Formula & Symmetry & Case & Method & Remark & Result \\
\hline
hexagonal BaZnBO$_{3}$F & P$\bar{6}$, #174 & +2% biaxial strain in the (11-20) plane & DFT (PBEsol) & - & static dielectric constant 12.4 \\
orthorhombic Ca$_{3}$MgC$_{8}$ & Immm, #71 & - & PET-OMAD-S (machine-learned potential) & - & cell volume per atom 15.8 Å3/atom \\
monoclinic Tl$_{2}$SnCd$_{2}$Te$_{4}$ & C2/m, #12 & - & MS0 & - & calculated band gap 0.63 eV \\
tetragonal HfIr & P4/mmm, #123 & - & SCAN & - & electronic density of states near the Fermi level (within about 0.2 eV) 0.630 states/eV per atom; average electron speed at the Fermi level 5.693 10⁵ m/s \\
NaSrScF6 & P312 & - & PET-MAD-S 1.6 (machine-learned potential) & - & formation energy from the elements -4.00 eV/atom \\
trigonal Zn$_{2}$SeTe & P3m1, #156 & - & r2SCAN meta-GGA & - & lowest zone-center optical phonon frequency (negative if imaginary) 28.95 cm⁻¹ \\
cubic LiAgO & F$\bar{4}$3m, #216 & - & r2SCAN meta-GGA & - & cell length a 5.343 angstrom; density 5.695 g/cm3; average nearest-neighbour interatomic distance 2.314 angstrom \\
rhombohedral AuSnAs & R3m, #160 & - & PET-MAD-S 1.6+D3(BJ) (machine-learned potential) & without LO-TO splitting & highest-frequency Γ mode without LO–TO splitting 263 cm⁻¹ \\